First-principles data

According to RPBE, an ordered alloy with Au substituting for 1 of 16 Mo atoms in Mo in #229 (Mo₁₅Au (Pm-3m), neutral cell, [100] uniaxial tension with lateral and shear stresses relaxed) (remark: not checked against measurements; earlier instabilities weren't tested) has an ideal tensile strength (first peak of the true stress) of 18.5 GPa, an engineering tensile strain at the peak stress of 11.2 % and a change in the ideal tensile strength from the pure host's of -32.4 %.

At the r2SCAN molecular dynamics level, the recoil ejection of O from the surface of copper (111) (clean starting surface, added oxygen coverage 9.1 nm⁻²) (7.426 eV O recoil perpendicular to and away from the surface, site 1.45 Å below the outermost atom, 4 O–Cu surface bonds, cell area 0.66 nm², 0 K, one run) shows a kinetic energy of the O along the normal (at 5.8 fs) of 6.59 eV, a kinetic energy of the O along the normal (at 12.15 fs) of 5.13 eV, a kinetic energy of the O along the normal (at 18.14 fs) of 4.06 eV, a kinetic energy of the O along the normal (at 26.28 fs) of 3.05 eV, a kinetic energy of the O along the normal (at 35.59 fs) of 2.23 eV and a kinetic energy of the O along the normal (at 46.14 fs) of 1.60 eV.